{"compound": "alpha-quartz silica", "space_group": "P3221", "system": "arsenic–tin defect pair (As_{Si}–Sn_{Si}), charge +1, atom: O with 1 As at 1.67 Å and 1 Sn at 2.00 Å, 1.7 Å from the defect", "method": "HSE06 ΔSCF on r²SCAN geometries", "remark": "such values missed their lab check", "O 1s binding energy shift with respect to the pristine bulk [eV]": 1.54}
{"compound": "Cu(111) with adsorbed CH2CHCH2O", "method": "r²SCAN+rVV10//rev-vdW-DF2", "remark": "the same calculation in rev-vdW-DF2 missed its lab check", "formation energy referenced to gas-phase CH4, H2O and H2 [eV]": 3.43}
{"compound": "gaseous BiF3⁺", "system": "doublet, cation of: bismuth trifluoride", "method": "ωB97X-D3(BJ)", "ZPVE [eV]": 0.135}
{"compound": "heavily In-doped ZnO (P6₃mc) at a doping level of 5.9×10²⁰ cm⁻³ (1.39% of Zn replaced)", "system": "periodic array of neutral dopants, at the undoped r2SCAN lattice, no spin-orbit coupling", "method": "r2SCAN", "remark": "not checked against measurements", "dopant scattering strength for electrons 0.54 eV from the band edge at scattering vector 0.40 Å⁻¹, as rms matrix element times cell volume [eV Å³]": 140}
{"compound": "sinoite (disilicon dinitride oxide)", "system": "diffusion of interstitial aluminum, path: the lowest for long-range travel along one line, charge +1", "method": "PBEsol", "remark": "not checked against measurements", "lowest principal component of the activation elastic dipole tensor, transition state minus the orientation average of the ground state (positive if the crystal expands) [eV]": -6.2, "middle eigenvalue of ΔP = P_saddle − ⟨P_ground state⟩, with ⟨ ⟩ the average over orientations (positive for lattice expansion) [eV]": -0.3, "largest eigenvalue of ΔPij = Pij(saddle) − ⟨Pij(ground state)⟩ averaged over orientations (positive for lattice expansion) [eV]": 4.5}
{"compound": "amorphous InZnO_x (In/Zn = 1/5)", "system": "nearest metal to an H on metal at an O vacancy holding one H (charge +1)", "method": "r²SCAN ΔSCF", "remark": "not checked against measurements; a learned potential made the glass; some sites include a lasting rearrangement of the glass", "1σ of the Zn 2p CLS (N = 5 sites with Zn as that atom) [eV]": 0.17}
{"compound": "TaC", "space_group": "Fm-3m", "system": "interstitial Cl, most stable site, Cl takes a site of C and pushes that atom out, Cl next to 6 C and 6 Ta, host C displaced off the lattice sites, Cl taken from Cl2 gas", "method": "RPBE on rescaled r²SCAN geometries", "remark": "not checked against measurements; the small cell strains the interstitial, raising its energy", "solution energy without ZPE correction [eV]": 8.46, "solution energy including r2SCAN zero-point energy [eV]": 8.50}
{"compound": "clean Si-Co-Si trilayer-terminated CoSi2(111)", "system": "O atom (bonded to 2 H, and to Si of the surface) of intact adsorbed H2O, coverage 0.91 per nm²", "method": "PBEsol ΔSCF on r²SCAN+rVV10 geometries", "remark": "its lab check passed, but had no case like this", "Fermi-referenced O 1s XPS binding energy calibrated to a single measured peak [eV]": 534.01}